Simulation summary

We ran PBEsol on r²SCAN+rVV10 geometries on a free-standing (-111) film of 8 cation layers cut from monoclinic (P21/c) HfO2 (with 4 × (O replaced by 2 F) on each face per 44 Å² cell) (remark: not checked against measurements) and found that its surface energy (mean of both faces, relative to the crystal and free HF and H2O at 0 K) is -0.89 J/m2, its energy relative to the bulk monoclinic (P21/c) phase and free HF and H2O at 0 K is -151.4 meV per cation, its energy change from the bare film (per O replaced by 2 F, taking up HF and giving off H2O, negative if favorable) is -1.405 eV and its magnitude of the difference between its faces' vacuum levels is 0.00 eV.
We ran r²SCAN+rVV10 on a free-standing (111) slab of monoclinic (P21/c) Hf0.5Zr0.5O2 with 5 cation layers (alternating planes of hafnium and zirconium, subjected to a biaxial strain of +1.5%, pristine surfaces) (remark: not checked against measurements) and found that its surface energy (mean of both faces, relative to the equally strained crystal) is 1.69 J/m2, its energy relative to the bulk monoclinic (P21/c) phase without strain is 548.2 meV per cation, its energy of the equally strained crystal that it was cut from relative to the bulk monoclinic (P21/c) phase without strain is 15.5 meV per cation and its magnitude of the difference between its faces' vacuum levels is 0.00 eV.
When a free-standing (001) slab of monoclinic (P21/c) ZrO2 with 6 cation layers (1 O per face in a 27 Å² surface unit cell, each replaced with 2 F) is calculated with r²SCAN+rVV10 (remark: not checked against measurements), the surface energy (mean of both faces, relative to the crystal and free HF and H2O at 0 K) is 0.08 J/m2, the energy relative to the bulk monoclinic (P21/c) phase and free HF and H2O at 0 K is 21.9 meV per cation, the energy change from the bare film (per O replaced by 2 F, taking up HF and giving off H2O, negative if favorable) is -2.927 eV, the magnitude of the difference between its faces' vacuum levels is 0.00 eV and the change in ionisation energy from the bare film (from the bulk band edge, mean of both faces) is 0.09 eV.